According to r2SCAN+U, V4Mo2O13 (C2/m) has a shear modulus of 57 GPa and an elastic modulus of 153 GPa.
At the DFT-r2SCAN level, CoMn₃B₄ (Pm) shows a shear modulus of 176 GPa and an elastic modulus of 430 GPa.